When Cs3Ce2YSe6 in C2/m is calculated with DFT-HSE06, the calculated least direct gap is 3.09 eV.
We ran DFT-HSE06 on Ce2Te7O17Br2 in P2/c and found that its calculated least direct gap is 2.41 eV, its calculated band gap with spin-orbit coupling is 2.23 eV and its calculated least direct gap with spin-orbit coupling is 2.23 eV.